crystal  space group  functional  formation energy [eV/atom]
Hf2In5  P4/mbm  r2SCAN  -0.25
Zr4P3Te  P63/mmc  r2SCAN  -1.43
LiMgBN2  I-4m2  r2SCAN  -1.08
LiInRh4O8  F-43m  r2SCAN  -1.21